Relaxed structures from a DFT study of the reaction H2O(g) → OH* + H* (dissociative adsorption) at the two atoms of one dimer (bare Si and bare Si) on otherwise H-covered 3C-SiC(001)-2×1

They can include metastable forms and reference structures, such as a clean host or a free molecule. Learned potentials proposed many of the starting structures, and made any amorphous part.

A slab (C48H32OSi64), relaxed in r2SCAN+rVV10 with the first 48 atoms held:
145
Lattice="12.311 0 0 0 12.311 0 0 0 22.5" pbc="T T F"
H 1.539 1.739 6
H 4.617 1.739 6
H 7.694 1.739 6
H 10.772 1.739 6
H 1.539 4.416 6
H 4.617 4.416 6
H 7.694 4.416 6
H 10.772 4.416 6
H 1.539 7.895 6
H 4.617 7.895 6
H 7.694 7.895 6
H 10.772 7.895 6
H 1.539 10.572 6
H 4.617 10.572 6
H 7.694 10.572 6
H 10.772 10.572 6
Si 1.539 1.21 7.393
Si 4.617 1.21 7.393
Si 7.694 1.21 7.393
Si 10.772 1.21 7.393
Si 1.539 4.946 7.393
Si 4.617 4.946 7.393
Si 7.694 4.946 7.393
Si 10.772 4.946 7.393
Si 1.539 7.365 7.393
Si 4.617 7.365 7.393
Si 7.694 7.365 7.393
Si 10.772 7.365 7.393
Si 1.539 11.101 7.393
Si 4.617 11.101 7.393
Si 7.694 11.101 7.393
Si 10.772 11.101 7.393
C 0 1.539 8.399
C 3.078 1.539 8.399
C 6.156 1.539 8.399
C 9.233 1.539 8.399
C 0 4.617 8.399
C 3.078 4.617 8.399
C 6.156 4.617 8.399
C 9.233 4.617 8.399
C 0 7.694 8.399
C 3.078 7.694 8.399
C 6.156 7.694 8.399
C 9.233 7.694 8.399
C 0 10.772 8.399
C 3.078 10.772 8.399
C 6.156 10.772 8.399
C 9.233 10.772 8.399
Si 3.091 0 9.527
Si 6.145 0 9.526
Si 9.245 0 9.526
Si 12.298 0 9.526
Si 3.089 3.078 9.456
Si 6.146 3.077 9.455
Si 9.243 3.078 9.457
Si 12.296 3.078 9.456
Si 3.09 6.156 9.525
Si 6.15 6.156 9.527
Si 9.248 6.156 9.528
Si 12.295 6.156 9.527
Si 3.09 9.233 9.456
Si 6.146 9.234 9.456
Si 9.243 9.233 9.458
Si 12.296 9.233 9.457
C 1.538 3.078 10.536
C 7.69 3.077 10.53
C 1.538 9.233 10.536
C 7.689 9.233 10.532
C 1.54 0 10.577
C 4.618 0 10.629
C 7.694 0 10.574
C 10.774 0 10.626
C 4.616 3.077 10.585
C 10.774 3.077 10.586
C 1.539 6.155 10.577
C 4.619 6.156 10.628
C 7.698 6.157 10.575
C 10.774 6.156 10.63
C 4.616 9.234 10.586
C 10.773 9.233 10.588
Si 1.537 1.551 11.623
Si 7.698 1.554 11.619
Si 1.531 4.603 11.621
Si 7.728 4.608 11.626
Si 1.53 7.707 11.622
Si 7.726 7.705 11.631
Si 1.538 10.759 11.624
Si 7.698 10.758 11.62
Si 4.619 1.552 11.717
Si 10.77 1.551 11.714
Si 4.621 4.603 11.709
Si 10.76 4.604 11.724
Si 4.621 7.708 11.712
Si 10.759 7.706 11.727
Si 4.62 10.759 11.718
Si 10.769 10.759 11.716
C 0.019 1.545 12.761
C 3.059 1.545 12.761
C 6.177 1.547 12.762
C 9.214 1.542 12.756
C 0.019 4.611 12.767
C 3.063 4.608 12.758
C 6.174 4.609 12.759
C 9.215 4.606 12.753
C 0.018 7.699 12.768
C 3.062 7.702 12.76
C 6.171 7.705 12.768
C 9.213 7.704 12.76
C 0.019 10.765 12.761
C 3.06 10.765 12.762
C 6.179 10.766 12.759
C 9.213 10.768 12.757
Si 6.681 6.158 13.643
Si 2.698 6.154 13.742
Si 0.346 0 13.789
Si 2.728 -0.001 13.79
Si 6.509 -0.001 13.788
Si 8.889 -0.001 13.784
Si 0.343 3.077 13.807
Si 2.724 3.075 13.802
Si 6.53 3.076 13.796
Si 8.91 3.086 13.795
Si 0.315 6.155 13.802
Si 0.343 9.234 13.808
Si 2.725 9.236 13.805
Si 6.524 9.242 13.809
Si 8.905 9.226 13.801
Si 9.025 6.149 13.983
H 3.438 0.001 15.096
H 5.795 0 15.092
H 9.596 0.001 15.091
H 11.953 0 15.097
H 3.449 3.092 15.102
H 5.806 3.095 15.103
H 9.608 3.075 15.106
H 11.95 3.075 15.115
H 3.411 6.144 15.09
H 11.99 6.154 15.14
H 3.447 9.221 15.105
H 9.608 9.239 15.109
H 11.95 9.237 15.115
H 5.791 9.255 15.102
H 4.792 6.135 15.238
O 5.796 6.204 15.276
H 6.15 5.587 15.934

A slab (C48H32OSi64), relaxed in r2SCAN+rVV10 with the first 48 atoms held:
145
Lattice="12.311 0 0 0 12.311 0 0 0 22.5" pbc="T T F"
H 1.539 1.739 6
H 4.617 1.739 6
H 7.694 1.739 6
H 10.772 1.739 6
H 1.539 4.416 6
H 4.617 4.416 6
H 7.694 4.416 6
H 10.772 4.416 6
H 1.539 7.895 6
H 4.617 7.895 6
H 7.694 7.895 6
H 10.772 7.895 6
H 1.539 10.572 6
H 4.617 10.572 6
H 7.694 10.572 6
H 10.772 10.572 6
Si 1.539 1.21 7.393
Si 4.617 1.21 7.393
Si 7.694 1.21 7.393
Si 10.772 1.21 7.393
Si 1.539 4.946 7.393
Si 4.617 4.946 7.393
Si 7.694 4.946 7.393
Si 10.772 4.946 7.393
Si 1.539 7.365 7.393
Si 4.617 7.365 7.393
Si 7.694 7.365 7.393
Si 10.772 7.365 7.393
Si 1.539 11.101 7.393
Si 4.617 11.101 7.393
Si 7.694 11.101 7.393
Si 10.772 11.101 7.393
C 0 1.539 8.399
C 3.078 1.539 8.399
C 6.156 1.539 8.399
C 9.233 1.539 8.399
C 0 4.617 8.399
C 3.078 4.617 8.399
C 6.156 4.617 8.399
C 9.233 4.617 8.399
C 0 7.694 8.399
C 3.078 7.694 8.399
C 6.156 7.694 8.399
C 9.233 7.694 8.399
C 0 10.772 8.399
C 3.078 10.772 8.399
C 6.156 10.772 8.399
C 9.233 10.772 8.399
Si 3.091 0 9.527
Si 6.145 0 9.526
Si 9.245 0 9.526
Si 12.298 0 9.526
Si 3.09 3.078 9.456
Si 6.146 3.077 9.456
Si 9.243 3.078 9.458
Si 12.296 3.078 9.457
Si 3.09 6.155 9.525
Si 6.15 6.155 9.527
Si 9.248 6.155 9.528
Si 12.295 6.155 9.527
Si 3.089 9.233 9.456
Si 6.146 9.234 9.455
Si 9.243 9.233 9.457
Si 12.296 9.233 9.456
C 1.539 3.079 10.537
C 7.69 3.078 10.531
C 1.538 9.233 10.536
C 7.69 9.234 10.53
C 1.54 0 10.577
C 4.618 0 10.629
C 7.694 0 10.574
C 10.774 0 10.626
C 4.616 3.077 10.586
C 10.773 3.078 10.588
C 1.539 6.156 10.577
C 4.619 6.155 10.628
C 7.698 6.154 10.575
C 10.774 6.155 10.63
C 4.616 9.234 10.585
C 10.774 9.234 10.586
Si 1.538 1.552 11.624
Si 7.698 1.553 11.62
Si 1.531 4.604 11.623
Si 7.726 4.606 11.631
Si 1.531 7.708 11.621
Si 7.728 7.703 11.627
Si 1.537 10.76 11.623
Si 7.698 10.757 11.619
Si 4.62 1.552 11.718
Si 10.769 1.552 11.716
Si 4.621 4.602 11.712
Si 10.759 4.605 11.727
Si 4.621 7.708 11.709
Si 10.76 7.707 11.724
Si 4.619 10.759 11.717
Si 10.77 10.76 11.714
C 0.019 1.546 12.761
C 3.06 1.546 12.762
C 6.179 1.545 12.758
C 9.213 1.543 12.757
C 0.019 4.612 12.768
C 3.062 4.609 12.761
C 6.171 4.605 12.767
C 9.213 4.607 12.76
C 0.019 7.7 12.767
C 3.062 7.704 12.757
C 6.173 7.702 12.76
C 9.214 7.705 12.754
C 0.019 10.766 12.761
C 3.059 10.766 12.761
C 6.177 10.764 12.762
C 9.214 10.769 12.756
Si 6.681 6.152 13.642
Si 2.699 6.158 13.743
Si 0.346 0 13.789
Si 2.728 0.001 13.79
Si 6.509 0.001 13.788
Si 8.889 0 13.784
Si 0.343 3.077 13.808
Si 2.725 3.075 13.805
Si 6.524 3.069 13.809
Si 8.904 3.085 13.801
Si 0.316 6.156 13.802
Si 0.343 9.234 13.807
Si 2.724 9.236 13.802
Si 6.53 9.235 13.797
Si 8.91 9.225 13.795
Si 9.023 6.162 13.982
H 3.437 -0.001 15.096
H 5.795 0 15.092
H 11.953 0 15.097
H 3.447 3.09 15.106
H 5.79 3.056 15.101
H 9.608 3.072 15.109
H 11.949 3.075 15.115
H 3.411 6.17 15.091
H 11.989 6.157 15.139
H 3.449 9.219 15.102
H 5.804 9.218 15.103
H 9.607 9.236 15.107
H 11.95 9.236 15.115
H 9.595 12.31 15.091
H 4.8 6.181 15.248
O 5.802 6.1 15.276
H 6.173 6.691 15.948
